Computed values

Crystal, Case, Functional, Remark, Result
bare (001) surface of C54-TiSi₂, "C atom (in C4F3; bonded to F and 2 C) of reacted hexafluorobutadiene (split into C4F3 (on Si and Ti) and 3 × F (on Ti)), coverage 0.64 × 10¹⁴ cm⁻²", r²SCAN+rVV10, "the thin slab distorts; the surface is metastable, as it has a lower form; other products may be lower", bond length d(C-F) 1.33 Å; shortest C–C bond 1.37 Å; upper end of the C–C bond-length range 1.43 Å; perpendicular height above the outermost heavy atom of the adsorbate-free substrate 2.3 Å
gaseous (hexafluoroacetylacetonato)(vinyltrimethylsilane)copper (Cu(hfac)(vtms)), "C atom (bonded to 3 F and C; one of 2 alike), free molecule", r²SCAN+rVV10, -, bond length d(C-F) 1.34 Å; bond length d(C-C) 1.54 Å